DFT results

PBEsol run on Sr2Au2AsPO8 [Amm2, no. 38] finished: hole effective mass (harmonic mean over directions) = 1.133 mₑ, ω_max(Γ) of the simulation cell = 990.6 cm-1
GAM run on Fr2AgBiBr5Cl [I4mm, no. 107] finished: hole effective mass (harmonic mean over directions) = 0.456 mₑ
HSE06 run on Na2HfCl4Br2 [I4/m, no. 87] (remark: doubtful) finished: hole effective mass (harmonic mean over directions) = 2.096 mₑ
r2SCAN run on GaAl2B2P5 [Imm2, no. 44] finished: hole effective mass (harmonic mean over directions) = 0.351 mₑ
PBEsol run on AgTlSiSe4 [I-4] finished: hole effective mass (harmonic mean over directions) = 0.198 mₑ, modulus of rigidity (Hill average) = 17.51 GPa, Young's modulus (Voigt–Reuss–Hill average) = 44.70 GPa, elastic tensor component C11 = 50.53 GPa, elastic tensor component C12 = 29.35 GPa
mTASK run on K2Li2SSe [P4mm, no. 99] (remark: doubtful) finished: hole effective mass (harmonic mean over directions) = 1.428 mₑ
r2SCAN run on MgCdZn4Se6 [Pmm2, no. 25] finished: hole effective mass (harmonic mean over directions) = 0.358 mₑ
PBEsol run on Cs2KInBr4 [P2/m, no. 10] (remark: doubtful) finished: hole effective mass (harmonic mean over directions) = 1.127 mₑ